At the r2SCAN+rVV10 level, a neutral vacancy on the sulfur sublattice (site 2 of 3) in ordered PtS₀.₇₅Te₁.₂₅ (No. 156) (36-atom simulation cell, with respect to the elemental phases) shows a formation energy E_f of 1.69 eV.
According to AM05, a neutral vacancy on the magnesium sublattice (9-fold site) in Zn₂Mg₅Sr (No. 71) (24-atom simulation cell, with respect to the elemental phases) (remark: doubtful: it includes the strain energy of another functional's geometry) has a formation energy E_f of 1.20 eV.
At the GGA-PBEsol level, a neutral palladium-on-magnesium antisite (next to 4 Hf, 2 Mg and 8 Pd) in Pd₄HfMg₃ (No. 139) (32-atom simulation cell, with respect to the elemental phases) shows a formation energy E_f of 0.59 eV.
At the GGA-PBEsol level, the neutral carbon self-interstitial in W₄C₃ (No. 166) (C-rich limit, 28-atom supercell) shows a formation energy E_f of 0.23 eV.
At the SCAN level, a neutral bromine-on-iodine antisite in AcBr₂I (No. 63) (24-atom simulation cell, with respect to the elemental phases) (remark: doubtful: it includes the strain energy of another functional's geometry) shows a formation energy E_f of -0.56 eV.
According to vdW-DF2, a neutral germanium-on-tin antisite (site 5 of 6) in ordered Sn₀.₆Ge₀.₂Si₀.₂ (No. 8) (30-atom simulation cell, with respect to the elemental phases) has a formation energy E_f of 0.03 eV.
At the PET-OMat-S (machine-learned potential) level, a neutral vacancy on the tellurium sublattice in AlIn₂Te₄ (No. 121) (28-atom simulation cell, with respect to the elemental phases) shows a formation energy E_f of 1.06 eV.
At the r²SCAN level, a neutral As vacancy (next to 3 Al and 1 In) in InAl5N4As2 (R3) (48-atom cell, from the pure elements) shows a formation energy E_f of 2.32 eV.
At the AM05 level, a neutral carbon-on-nickel antisite in CuNiY₂C (No. 123) (30-atom simulation cell, with respect to the elemental phases) (remark: doubtful: it includes the strain energy of another functional's geometry) shows a formation energy E_f of 2.01 eV.
At the MACE-MPA-0 (machine-learned potential) level, neutral xenon at an interstitial site in Cu₂Li₂TeO₆ (No. 12) (33-atom simulation cell, with respect to the elemental phases) shows a formation energy E_f of 4.47 eV.
At the DFT-LDA level, a neutral In vacancy (next to 4 As) in In3GaAs3Sb (Amm2) (32-atom cell, from the pure elements) (remark: doubtful: it includes the strain energy of another functional's geometry) shows a formation energy E_f of 3.52 eV.
At the PET-OMat-S (machine-learned potential) level, a neutral silver-on-scandium antisite (next to 6 Ag, 4 Mg and 4 Sc) in Ag₃Sc₃Mg₂ (No. 2) (32-atom simulation cell, with respect to the elemental phases) shows a formation energy E_f of 0.19 eV.
According to SevenNet-0 (machine-learned potential), a neutral nickel-on-platinum antisite in Al₄NiPtRh₂ (No. 166) (32-atom simulation cell, with respect to the elemental phases) has a formation energy E_f of 0.77 eV.
According to r²SCAN, a neutral vacancy on the copper sublattice in Cu₂Ag (No. 227) (Ag-rich limit, 24-atom supercell) has a formation energy E_f of 1.00 eV.
At the DFT-LDA level, a neutral Ag-on-As antisite in AgAsO3 (R-3) (30-atom cell, from the pure elements) (remark: doubtful: it includes the strain energy of another functional's geometry) shows a formation energy E_f of 5.25 eV.
According to r2SCAN+SOC, a neutral vacancy on the cadmium sublattice (site 4 of 4) in Cd₂MgTe₃ (No. 156) (36-atom simulation cell, with respect to the elemental phases) (remark: doubtful: it includes the strain energy of another functional's geometry) has a formation energy E_f of 2.87 eV.
According to PET-OMat-S (machine-learned potential), a neutral vacancy on the copper sublattice in In₂Cu (No. 142) (In-rich limit, 24-atom supercell) has a formation energy E_f of 0.26 eV.
According to r2SCAN+SOC, a neutral vacancy on the germanium sublattice (next to 2 Ge and 2 Si) in Ge₃Si₈C (No. 8) (36-atom simulation cell, with respect to the elemental phases) (remark: doubtful: it includes the strain energy of another functional's geometry) has a formation energy E_f of 1.78 eV.
According to r²SCAN, a neutral P vacancy (site 2 of 6) in Ga3Al4P6Sb (R3m) (42-atom cell, from the pure elements) has a formation energy E_f of 4.45 eV.
According to SOGGA, a neutral Hf vacancy (15-fold site) in Hf2RuSi2 (C2/m) (30-atom cell, from the pure elements) (remark: doubtful: it includes the strain energy of another functional's geometry) has a formation energy E_f of 4.53 eV.
At the HSE level, a neutral mercury-on-tellurium antisite (site 5 of 6) in HgCd₂Mg₃Te₆ (No. 8) (36-atom simulation cell, with respect to the elemental phases) (remark: doubtful: it includes the strain energy of another functional's geometry) shows a formation energy E_f of 2.53 eV.
At the GGA-PBEsol level, a neutral gallium-on-phosphorus antisite (site 2 of 5) in ordered GaP₀.₆₂₅As₀.₃₇₅ (No. 160) (48-atom simulation cell, with respect to the elemental phases) shows a formation energy E_f of 2.45 eV.
According to HSE, a neutral Ga vacancy (site 5 of 6) in Ga2PSb (P1) (24-atom cell, from the pure elements) (remark: doubtful: it includes the strain energy of another functional's geometry) has a formation energy E_f of 3.17 eV.
According to DFT-LDA, a neutral V vacancy in Sc2TiVO6 (R3) (40-atom cell, from the pure elements) (remark: not the ground state; doubtful: it includes the strain energy of another functional's geometry) has a formation energy E_f of 1.18 eV.
At the r²SCAN level, neutral hydrogen at an interstitial site in AcLi₂NaP₂ (No. 164) (54-atom simulation cell, with respect to the elemental phases) shows a formation energy E_f of 1.02 eV.
According to SevenNet-l3i5 (machine-learned potential), a neutral vacancy on the hydrogen sublattice (site 2 of 3) in cesium octahydrotriborate (CsB₃H₈) (No. 63) (72-atom simulation cell, with respect to the elemental phases) has a formation energy E_f of 0.47 eV.
According to r²SCAN, a neutral vacancy on the bismuth sublattice in Ti₄C₃Bi (No. 166) (32-atom simulation cell, with respect to the elemental phases) has a formation energy E_f of -0.15 eV.
At the GGA-PBEsol level, a neutral vacancy on the gallium sublattice (next to 1 N) in Ga₃NP₂ (No. 44) (30-atom simulation cell, with respect to the elemental phases) shows a formation energy E_f of 3.92 eV.
According to r²SCAN, a neutral vacancy on the cadmium sublattice (site 2 of 3) in Zn₅Cd₃S₄Se₄ (No. 156) (48-atom simulation cell, with respect to the elemental phases) has a formation energy E_f of 3.17 eV.
According to r2SCAN+D3(BJ)-ATM, the neutral magnesium self-interstitial in In₃RhMg₂ (No. 51) (24-atom simulation cell, with respect to the elemental phases) has a formation energy E_f of 1.47 eV.
According to r2SCAN+D3(BJ)-ATM, a neutral Cd-on-Zn antisite (site 1 of 5) in MgCdZn5O7 (R3m) (42-atom cell, from the pure elements) has a formation energy E_f of 1.09 eV.
At the GGA-PBEsol level, a neutral vacancy on the nickel sublattice in InNiIrSc (No. 216) (32-atom simulation cell, with respect to the elemental phases) shows a formation energy E_f of 0.34 eV.